Computed values

Within r2SCAN, IrP₃O₉ (P1̄) is found to have a root-mean-square displacement of oxygen atoms along a at 298 K of 0.106 Å, a √⟨u_b²⟩ of O at 298 K of 0.101 Å and a u_rms of O along c at 298 K of 0.102 Å.
yttrium magnesium vanadium sulfide (Y₃Mg₂VS₈) (R3̄m) was studied in r2SCAN, where its u_rms of S along c at 298 K equals 0.093 Å and its u_rms,⊥c(S, 298 K) equals 0.100 Å.
Ni₂MgTeO₆ (P2₁/c) was studied in r2SCAN+U, where its root-mean-square displacement of tellurium atoms along a at 298 K equals 0.047 Å, its √⟨u_b²⟩ of Te at 298 K equals 0.052 Å, its u_rms of Te along c at 298 K equals 0.051 Å, its root-mean-square displacement of oxygen atoms along a at 298 K equals 0.069 Å, its √⟨u_b²⟩ of O at 298 K equals 0.072 Å and its u_rms of O along c at 298 K equals 0.073 Å.
FeCu₄La₄BaO₁₃ (P4/m) was studied in r2SCAN+U, where its u_rms of Fe along c at 298 K equals 0.054 Å, its u_rms,⊥c(Fe, 298 K) equals 0.064 Å, its u_rms of O along c at 298 K equals 0.088 Å and its u_rms,⊥c(O, 298 K) equals 0.095 Å.